Calculated properties

Within mBEEF, WMoO6 (space group R3m) (+1% uniaxial strain along [0001]) is found to have a calculated lowest direct band-gap energy E_dir of 2.546 eV.

Within PBEsol, CsRb2KH4 (space group No. 123) (remark: without LO-TO splitting) is found to have a maximum zone-center phonon frequency (no LO-TO splitting) of 631 cm^-1.